- YRhTe (No. 216): DFT-PBE formation energy per atom -1.11 eV atom⁻¹
- vanadium dioxide(B): DFT-PBE formation energy per atom -2.37 eV atom⁻¹; vs experimental value: V2O4 (α, P21/c): formation enthalpy = -341.1 kcal/mol (298 K)
- Ti2Ta2AlC3 MAX phase: DFT-r2SCAN formation energy per atom -0.78 eV atom⁻¹
- TiSiAs (P4/nmm): r2SCAN+rVV10 formation energy per atom -0.69 eV atom⁻¹
- Cs4PbMnS4 (No. 23): DFT-PBE formation energy per atom -0.91 eV atom⁻¹
- pyrite-type zinc disulfide: DFT-r2SCAN formation energy per atom -0.51 eV atom⁻¹
- CoCrO3 (No. 161): r2SCAN+rVV10 formation energy per atom -1.91 eV atom⁻¹
- Ba3HgHf4O12 (No. 139): DFT-HSE06 formation energy per atom -3.11 eV atom⁻¹
- Tl2Cd3Se4 (No. 62): r2SCAN+rVV10 formation energy per atom -0.60 eV atom⁻¹
- Gd2BeB2C2 (No. 65): DFT-r2SCAN formation energy per atom -0.43 eV atom⁻¹
- NiSO4·4H2O (No. 1): r2SCAN+rVV10 formation energy per atom -1.20 eV atom⁻¹; vs experimental value: NiSO4(H2O)4 (P21/c): formation enthalpy = -502.9 kcal/mol (298 K)
- S2O3Cl4 (No. 143): rev-vdW-DF2 formation energy per atom -0.63 eV atom⁻¹